Task: estimate the PBEsol result for hexagonal Ba1 Cd1 O1 Po1 (No. 186).
Answer: lowest Γ-point phonon frequency excluding acoustic modes (imaginary reported as negative) 29.21 1/cm

Task: estimate the HSE06 result for the (110) surface of BaCaAu2 (Fm-3m) (5.3 Å film) (remark: doubtful: it includes the strain energy of another functional's geometry).
Answer: surface energy γ 0.3 J m⁻²